Computed values

4H-SiC, ruthenium-for-silicon substitution, 4H polytype, charge -1, spin 1/2, on the hexagonal site of Si, about Cs symmetry, nucleus: Si with 4 C at 1.86 to 1.90 Å, 3.09 Å from the atom with the most spin by HSE06 -> net spin on the atom (in its Voronoi cell) 0.033 electrons, net s spin on the atom (in its PAW sphere) 0.002 electrons, net p spin on the atom (in its PAW sphere) 0.002 electrons, net d spin on the atom (in its PAW sphere) 0.006 electrons
Ge, phosphorus-vacancy complex, at the measured lattice, charge -2, spin 1/2, about Cs symmetry, nucleus: P with 3 Ge at 2.38 Å, part of the defect, 3.62 Å from the atom with the most spin by PBEsol on HSE06 geometries (remark: probably depends on the cell's size; sensitive to the k-mesh) -> net spin on the atom (in its Voronoi cell) 0.006 electrons
cubic BN (space group F-43m), manganese-for-boron substitution, charge +2, spin 1, about Td symmetry, nucleus: Mn with 4 N at 1.73 Å, part of the defect and with the most spin by HSE06 -> net spin on the atom (in its Voronoi cell) 2.246 electrons, net s spin on the atom (in its PAW sphere) 0.017 electrons, net p spin on the atom (in its PAW sphere) -0.021 electrons, net d spin on the atom (in its PAW sphere) 2.221 electrons
monoclinic HfO<sub>2</sub>, niobium-for-hafnium substitution next to a lanthanum-for-hafnium substitution, charge +1, spin 1/2, about C1 symmetry, nucleus: Nb with 7 O at 1.87 to 2.27 Å, part of the defect, 4.62 Å from the atom with the most spin by HSE06 -> net spin on the atom (in its Voronoi cell) 0.000 electrons
zinc-blende SiGe, vanadium in an interstitial position, an ordered alloy, charge +2, spin 3/2, about Td symmetry, nucleus: Ge with 4 Si at 2.39 to 2.40 Å, 4.91 Å from the atom with the most spin, mean of 4 alike by DD-PBE0 on HSE06 geometries -> net spin on the atom (in its Voronoi cell) 0.019 electrons
beta-Si<sub>3</sub>N<sub>4</sub> (space group P6<sub>3</sub>/m), magnesium-for-silicon substitution next to a boron-for-silicon substitution, charge -2, spin 1/2, about Cs symmetry, nucleus: Si with 4 N at 1.72 to 1.74 Å, 3.36 Å from the atom with the most spin, mean of 2 alike by HSE06 -> net spin on the atom (in its Voronoi cell) 0.000 electrons
α-Al<sub>2</sub>O<sub>3</sub> (space group R-3c), yttrium-for-aluminum substitution next to a fluorine-for-oxygen substitution, charge 0, spin 1/2, about C1 symmetry, nucleus: Y with 6 O at 2.08 to 2.97 Å and 1 F at 2.12 Å, part of the defect and with the most spin by DD-PBE0 on HSE06 geometries (remark: this charge is never the stable one) -> net spin on the atom (in its Voronoi cell) 0.312 electrons
rutile TiO<sub>2</sub>, vacant oxygen site next to a magnesium-for-titanium substitution, charge -1, spin 1/2, about C1 symmetry, nucleus: Ti with 6 O at 1.92 to 2.00 Å, 3.58 Å from the atom with the most spin, mean of 2 alike by r2SCAN on HSE06 geometries -> net spin on the atom (in its Voronoi cell) 0.026 electrons
Si, sulfur at a substitutional site next to gold at a substitutional site, charge 0, spin 1/2, about Cs symmetry, nucleus: Si with 4 Si at 2.36 to 2.37 Å, 3.8 Å from the atom with the most spin, mean of 2 alike by PBEsol on HSE06 geometries -> net spin on the atom (in its Voronoi cell) 0.041 electrons
rutile SnO<sub>2</sub>, chromium-for-tin substitution, charge +2, spin 1, about C2v symmetry, nucleus: Sn with 6 O at 2.05 to 2.13 Å, 3.16 Å from the atom with the most spin, mean of 2 alike by r2SCAN on HSE06 geometries -> net spin on the atom (in its Voronoi cell) 0.012 electrons
InP, hydrogen in an interstitial position, charge 0, spin 1/2, about C3v symmetry, nucleus: P with 4 In at 2.55 to 2.56 Å, 6.49 Å from the atom with the most spin, mean of 3 alike by DD-PBE0 on HSE06 geometries (remark: this charge is never the stable one) -> net spin on the atom (in its Voronoi cell) 0.017 electrons
GaN, vacant nitrogen site next to a manganese-for-gallium substitution, charge -1, spin 2, about C1 symmetry, nucleus: Mn with 3 N at 2.10 to 2.14 Å, part of the defect and with the most spin by r2SCAN on HSE06 geometries (remark: may be spin-contaminated) -> net spin on the atom (in its Voronoi cell) 4.123 electrons